First-principles data

We ran DFT-PBEsol on Lu2Ba2O5 (Ima2) (+1.5% equibiaxial strain in (100), other strain components zero) and found that its energy relative to the unstrained cell is 4.636 meV/atom and its mean in-plane stress, positive in tension is 3.098 GPa.
When cubic strontium stannate (Pm-3m) ((111) plane strained biaxially by -1.5%) is calculated with CHGNet 0.3.0 (machine-learned potential), the energy relative to the unstrained cell is 4.522 meV/atom and the mean in-plane stress, positive in tension is -3.603 GPa.
When Sn4CuAu2 (C2/m) is calculated with DFT-r2SCAN, the shortest distance from Cu to its first shell of neighbours is 2.679 Å and the longest distance from Cu to its first shell of neighbours is 2.722 Å.
When C2H8FN4O4P (Cc) (uniaxial strain ∥ [001]: -1%) is calculated with HSE06+BSE, the binding energy of the lowest direct exciton is 3.015 eV, the energy of the lowest bright exciton is 4.806 eV and the refractive index at 589 nm with excitons is 1.696.
When BiHfCa2O6 (R3) (uniaxial strain ∥ [1-100]: +1%) is calculated with WC, the density of states within about 0.2 eV of the Fermi level is 0.372 states/eV per atom.
We ran HSE06+BSE on Sc2MgGeO6 (P-6m2) and found that its refractive index at 589 nm with excitons is 2.086.
We ran PBE0@PBE on Sn2LaCsO6 (P4/mmm) (uniaxial strain ∥ [001]: -0.5%) and found that its calculated band gap is 3.38 eV.
We ran rigid-ion Morse (force field) on gadolinium zirconate (Gd2Zr2O7) (C2/m) and found that its volume is 17.4 Å³ per atom.
We ran DFT-PBEsol on Lu2GeO2 (I4/mmm) and found that its density of states within about 0.2 eV of the Fermi level is 0.372 states/eV per atom.
When Cu2GeS2Te (Imm2) is calculated with PET-OMAD-S (machine-learned potential), the bulk modulus is 71 GPa.
When 1T-PdSe2 (P-3m1) (+3.6% shear strain between [0001] and [1-100]) is calculated with DFT-r2SCAN, the mean distance to the nearest neighbour is 2.527 Å, the shortest distance from Pd to its first shell of neighbours is 2.527 Å and the longest distance from Pd to its first shell of neighbours is 2.528 Å.
When Rb2KCs3Se6 (Imm2) is calculated with SevenNet-l3i5 (machine-learned potential), the formation energy is -0.94 eV per atom.
When Na3Ba3Sb2Bi (P-62m) is calculated with DFT-HSE06, the calculated smallest direct gap is 1.256 eV and the hole mass (harmonic mean over directions) is 0.268 m_e.
When LaMg2Li (Fm-3m) is calculated with DFT-r2SCAN, the formation energy is -0.03 eV per atom.
When Cu3RuNb2 (P63/mmc) (using the Nb2RuAl3 cell parameters) is calculated with DFT-PBEsol, the bulk modulus is 117 GPa.
We ran DFT-HSE06 on HNiTe2 (Pmn21) and found that its calculated band gap is 0.00 eV.
When Pb4CdSe2Te3 (R3m) is calculated with MACE-MPA-0 (machine-learned potential) (remark: without LO-TO splitting), the highest zone-center phonon frequency is 147 cm⁻¹.
We ran PET-MAD-S 1.6 (machine-learned potential) on Ag2As2S7 (C2/m) and found that its lowest optical phonon at the zone centre (negative if imaginary) is -271.3 cm⁻¹.
We ran OFR2 on Zr6C2N (P-31m) and found that its density of states within about 0.2 eV of the Fermi level is 0.903 states/eV per atom.
When MoTiTa2Si4 (Pmm2) is calculated with DFT-r2SCAN, the lattice constant a is 2.998 Å, the lattice constant b is 7.913 Å, the lattice constant c is 5.159 Å, the density is 8.386 g/cm³, the mean distance to the nearest neighbour is 2.589 Å and the shortest distance from Mo to its first shell of neighbours is 2.555 Å.
When A15 SnV3 ((111) plane strained biaxially by -1%) is calculated with r2SCAN+SOC (remark: doubtful: the average over energy may be far from the value at the Fermi level itself, and can even change the other way), the density of states within about 0.2 eV of the Fermi level is 1.395 states/eV per atom.
We ran DFT-r2SCAN on CuIrS4 (Cmmm) and found that its calculated band gap is 0.00 eV.
We ran PET-OMat-S (machine-learned potential) on NiCoFe2Pd (P4mm) and found that its volume is 12.3 Å³ per atom.
We ran SevenNet-0 (machine-learned potential) on AlNi3U2 (P63/mmc) (uniaxial strain ∥ [11-20]: +1.6%) and found that its volume is 15.2 Å³ per atom.
We ran HSE06+D3 on C6H2Br2N2O (P212121) (at 4 GPa) and found that its calculated band gap is 2.62 eV.
We ran rVV10 on C10H10Br2N2 (P-1) (under an applied pressure of 2 GPa) (remark: without LO-TO splitting) and found that its highest zone-center phonon frequency is 3162 cm⁻¹.
We ran PET-OMat-S+D3(BJ) (machine-learned potential) on tetraindium tritelluride (In4Te3) (Pnnm) ((100) plane strained biaxially by -3%) and found that its energy relative to the unstrained cell is 11.93 meV/atom and its mean in-plane stress, positive in tension is -2.039 GPa.
We ran SCAN0 on PtHf3S8 (P-3m1) and found that its calculated band gap is 2.45 eV.
When Co2NpGe2 (I4/mmm) is calculated with DFT-r2SCAN (remark: doubtful: the cell isn't fully relaxed), the density of states within about 0.2 eV of the Fermi level is 0.746 states/eV per atom, the spin polarisation near the Fermi level is 29.42 % and the largest spin moment on one atom is 3.674 μB.
We ran DFT-r2SCAN on Sr6CTeCl6 (P4/mmm) and found that its lattice constant a is 6.073 Å, its lattice constant c is 11.97 Å, its density is 3.302 g/cm³ and its mean distance to the nearest neighbour is 2.893 Å.
When AlAuGeSe4 (I-4) is calculated with DFT-HSE06, the volume is 25.0 Å³ per atom.
We ran MACE-MPA-0 (machine-learned potential) on PdSrAs2O6 (R3m) and found that its formation energy is -1.36 eV per atom.